Calculated properties

Crystal; System; Method; Remark; Hf 4f7/2 binding energy (referenced to the vacuum level of the adsorbate-free surface, calibrated to one measured line) [eV]
bare monoclinic HfO2(-111); "surface Hf atom (bonded to 6 O, and to O of the adsorbate; 1.4 Å below the adsorbate-free surface's top heavy atom; one of 2 alike) beside reacted acetic acid (split into C2H3O2 (on Hf) and H (on O)), coverage 0.76 per nm²"; r²SCAN ΔSCF on r²SCAN+rVV10 geometries; "its lab check passed, but had no case like this; its calibration, in a metal, may not carry over; other products may be lower; less sure for a transition metal in a compound"; 21.56
(101) face of alpha-cristobalite SiO2 carrying 4.9 hydroxyls per square nanometre as single silanols; "Hf atom (in Cl3H2HfO3Si; bonded to 3 O, and to 2 O of the surface) of the adsorbed product of the step Hf-O-H* + SiCl4 → Hf-O-SiCl3* + HCl (earlier: HfCl4 binds at O-H and loses Cl as HCl, then H2O replaces the grafted group's Cl with OH, releasing HCl (three times)), adsorbed at an areal density of 0.61/nm²"; r²SCAN ΔSCF on r²SCAN+rVV10 geometries; "its lab check passed, but had no case like this; its calibration, in a metal, may not carry over; the product may have lower forms; less sure for a transition metal in a compound"; 22.99